Task: estimate the r²SCAN result for Sr2Pt3Zn (#194).
Answer: absorption of a small sphere in water (400 to 700 nm) 16 μm²/μm³ and absorption of a small sphere in water (700 to 1350 nm) 8.1 μm²/μm³

Q: What does r²SCAN give for Zr3Ir2PdZnIn2 (#38)?
A: The elastic constant (C44) is 59.4 GPa, the elastic constant (C55) is 82.8 GPa and the elastic constant (C66) is 77.4 GPa.

Task: estimate the HSE06 result for Sr(BF4)3 (#176).
Answer: sizes of the largest moments within atomic spheres (F) 0.16 μB

Task: estimate the r²SCAN result for ordered Ba0.5Sr0.5Al2O4 (#44).
Answer: electron density of states mass 0.43 m_e, effective density of conduction states at 300 K 7e+18 per cm³, distance to the next conduction band 1.86 eV, hole mass 5.7 m_e, hole density of states mass 11 m_e and effective density of valence states at 300 K 8.6e+20 per cm³

Q: What does r²SCAN give for Na7Ta(SO4)6 (#148)?
A: The quadrupole coupling size (S) is 10.2 MHz and the highest NQR line (S) is 5.09 MHz.

Task: estimate the r²SCAN result for AgAl3 (P2/c).
Answer: plasma frequency 8.56 eV, rms Fermi velocity 12.0 ×10⁵ m/s, resistivity times mean free path 8.40 ×10⁻¹⁶ Ω m², lowest plasma frequency 8.37 eV, highest plasma frequency 8.91 eV and resistivity times mean free path along best axis 7.86 ×10⁻¹⁶ Ω m²

Q: What does r²SCAN+U give for K2MgPu3O12 (P-1)?
A: The other spins edge below the valence band top is 0.33 eV and the other spins edge above the conduction band bottom is 0.15 eV.

Q: What does r²SCAN give for CmSi2 (I41/amd)?
A: The resistivity times mean free path along worst axis is 19.5 ×10⁻¹⁶ Ω m².

Q: What does HSE06 give for Cs3InCr2Cl9 (#164)?
A: The calculated band gap is 0.0 eV.

Task: estimate the r²SCAN shifted to the HSE06 gap+SOC result for Li2Pb9(P4O13)2(P2O7)2 (#2).
Answer: onset of direct absorption at 1 per μm 4.98 eV, calculated onset above band gap 0.09 eV, onset of direct absorption at 10 per μm 5.42 eV, direct absorption at 589 nm 0.00 per μm and efficiency of an ideal solar cell 0.5 μm thick by direct absorption 0.0 %

Q: What does r²SCAN+rVV10 give for C16H10O6 (P21/c)?
A: The electrons per atom (filled shells, C 2p) is 2.6, the band centre from the valence band top (filled shells, C 2p) is -4.36 eV, the electrons per atom (filled shells, H 1s) is 0.6, the band centre from the valence band top (filled shells, H 1s) is -5.27 eV, the electrons per atom (filled shells, O 2p) is 4.6 and the band centre from the valence band top (filled shells, O 2p) is -3.58 eV.

Task: estimate the r²SCAN+U result for RbCeIn2Br6 (#146).
Answer: electron density of states mass 36 m_e, effective density of conduction states at 300 K 5.3e+21 per cm³, distance to the next conduction band of its spin 0.00 eV, distance to the conduction bottom of the other spin 0.85 eV, hole density of states mass 18 m_e and effective density of valence states at 300 K 2e+21 per cm³

Task: estimate the r²SCAN result for Ca2CoPdN (#123).
Answer: quadrupole coupling size (Co) 3.14 MHz, highest NQR line (Co) 0.671 MHz, field gradient Vzz (N) -2.29 ×10²¹ V/m², field gradient's asymmetry (N) 0.01, quadrupole coupling size (N) 1.13 MHz and highest NQR line (N) 0.851 MHz

Task: estimate the r²SCAN result for La3Rh4Ge4 (#71).
Answer: resistivity times mean free path along worst axis 50.9 ×10⁻¹⁶ Ω m²

Task: estimate the r²SCAN result for MgZr4 (#87).
Answer: absorption of a small sphere in water (400 to 700 nm) 15 μm²/μm³ and absorption of a small sphere in water (700 to 1350 nm) 4.2 μm²/μm³

Task: estimate the r²SCAN result for Sc2CoAu (#123).
Answer: electrons per atom (filled shells, Sc 3d) 1.9, band centre from the Fermi level (filled shells, Sc 3d) -2.12 eV, electrons per atom (filled shells, Co 3d) 7.8, band centre from the Fermi level (filled shells, Co 3d) -2.16 eV, electrons per atom (filled shells, Au 5d) 9.5 and band centre from the Fermi level (filled shells, Au 5d) -5.56 eV

Task: estimate the r²SCAN result for K7Au3O2 (#139).
Answer: formation energy -0.7 eV/atom

Q: What does r²SCAN+rVV10 shifted to the HSE06 gap give for YScBrCl2 (#12)?
A: The refractive index at 589 nm (along b) is 2.63, the refractive index at 589 nm (at 19° from a) is 1.94 and the refractive index at 589 nm (at 14° from c) is 2.31.

Q: What does r²SCAN+rVV10 give for C18H17BrOTi (#2)?
A: The volume is 10 Å³/atom.

Q: What does r²SCAN give for Ni6Ge2Sb (#189)?
A: The electrons per atom (filled shells, Ni 3d) is 8.9, the band centre from the Fermi level (filled shells, Ni 3d) is -2.00 eV, the electrons per atom (filled shells, Ge 4s) is 1.5, the band centre from the Fermi level (filled shells, Ge 4s) is -9.77 eV, the electrons per atom (filled shells, Ge 4p) is 3.1 and the band centre from the Fermi level (filled shells, Ge 4p) is -4.52 eV.

Task: estimate the r²SCAN shifted to the HSE06 gap result for ZnReF6 (#148).
Answer: refractive index at long wavelengths 1.58, electronic permittivity 2.51, refractive index at 589 nm 1.60, birefringence at long wavelengths 0.009, birefringence at 589 nm 0.010 and Abbe number 58

Q: What does r²SCAN give for BaAu2Ga3 (C2/m)?
A: The plasma frequency is 4.06 eV, the rms Fermi velocity is 5.86 ×10⁵ m/s, the resistivity times mean free path is 18.9 ×10⁻¹⁶ Ω m², the lowest plasma frequency is 2.53 eV, the highest plasma frequency is 4.95 eV and the resistivity times mean free path along best axis is 12.9 ×10⁻¹⁶ Ω m².

Q: What does r²SCAN give for Y8GeSe3S4 (R-3m)?
A: The shear modulus is 52.1 GPa, the Young's modulus is 130 GPa, the Poisson ratio is 0.25, the density is 5.24 g/cm³, the hydrostatic bulk modulus is 86.8 GPa and the universal anisotropy index is 1.2.

Q: What does r²SCAN give for CeMnGe (#129) (remark: metallic, and in good metals electrons carry most of the heat)?
A: The bulk over shear modulus is 1.38, the longitudinal sound speed is 4.29 km/s, the transverse sound speed is 2.60 km/s, the mean sound speed is 2.88 km/s, the Debye temperature is 306 K and the minimum lattice thermal conductivity is 0.68 W/(m K).